Computed values

## cubic TiMo (space group #221), point defect Ti_Mo×, supercell size: 32 atoms, chemical potential limit: Mo-rich
DFT-PBEsol results
formation energy: 0.13 eV

## laitakarite (Bi4Se3) (space group R-3m), Sn substituting for Bi (6-fold site), 1 in 16
PBE+D3(BJ) results
lattice constant a: 4.233 Å
lattice constant c: 40.13 Å
mean distance from the doped site to its 6 nearest neighbours: 2.988 Å
change in volume per atom: -0.489 %

## Ta2WCN2 (space group Amm2), (010) surface, 4.6 Å film
PET-OMAD-S (machine-learned potential) results
surface energy: 3.23 J/m²

## trigonal ordered Ga0.5Al0.5N(11-20) slab (space group #156), thickness t = 9.5 Å
DFT-PBE results
theoretical band gap: 2.22 eV

## PdNiSi2 (space group P21/m), (010) surface, 5.1 Å film
PET-OMat-S (machine-learned potential) results
surface energy: 1.35 J/m²

## SnSb2S2Te2, atomically thin sheet, -0.5% in-plane biaxial strain
DFT-PBEsol results
remark: doubtful
electron affinity: 4.05 eV

## tetragonal PtNa4O4 (space group #87)
DFT-PBEsol results
lattice constant a: 7.128 Å
lattice constant c: 4.675 Å
density: 4.907 g/cm³
mean distance to the nearest neighbour: 2.094 Å

## titanium monosilicide (TiSi), slab model of the (100) surface, thickness ≈ 7 Å
DFT-PBE results
density of states within about 0.2 eV of the Fermi level: 0.672 states/eV per atom